Computed values

Crystal	Symmetry	Method	Result
Rb2Ge2Si2O7	P-31m	r²SCAN+rVV10	mass per unit volume 3.98 g cm⁻³; decomposition energy (negative if stable) 32 meV atom⁻¹; cohesive energy (E_coh) 5.40 eV/atom
ScZrAlB2	P3m1	r2SCAN meta-GGA	mass per unit volume 4.26 g cm⁻³; cohesive energy (E_coh) 5.83 eV/atom; total DOS at the Fermi energy 0.712 per eV per atom
Li2YIO6	R-3	r2SCAN meta-GGA	mass per unit volume 4.68 g cm⁻³; decomposition energy (negative if stable) -9 meV atom⁻¹; cohesive energy (E_coh) 4.47 eV/atom
BaAg2TiS4	I-42m	r2SCAN meta-GGA	mass per unit volume 4.56 g cm⁻³; decomposition energy (negative if stable) 10 meV atom⁻¹; cohesive energy (E_coh) 4.29 eV/atom
HfVP	I4/mmm	GGA-PBEsol	mass per unit volume 9.82 g cm⁻³; total DOS at the Fermi energy 0.63 per eV per atom
Si2O(PO4)2	I4/m	r2SCAN meta-GGA	mass per unit volume 2.37 g cm⁻³; decomposition energy (negative if stable) 83 meV atom⁻¹; cohesive energy (E_coh) 5.76 eV/atom
Cd4AsSe2Cl	Pm	r²SCAN+rVV10	mass per unit volume 5.22 g cm⁻³
RbAgSe	Cmcm	r2SCAN meta-GGA	mass per unit volume 4.64 g cm⁻³; decomposition energy (negative if stable) 20 meV atom⁻¹; cohesive energy (E_coh) 2.84 eV/atom